Simulation summary

Crystal & Space group & Method & Electron band mass [m_0] \\
\hline
Tl(H$_2$)(SH) & Pmc2$_1$, #26 & r2SCAN+rVV10 & 0.53 \\
Rb$_2$PtSeS & Imm2, #44 & r2SCAN+rVV10 & 0.76 \\
Rb$_2$NiPd$_2$O$_6$ (rubidium nickel palladium oxide) & C2/m, #12 & r2SCAN+U & 2.00 \\
Fr$_4$RbBr$_5$ (francium rubidium bromide) & Immm, #71 & r2SCAN+rVV10 & 0.35 \\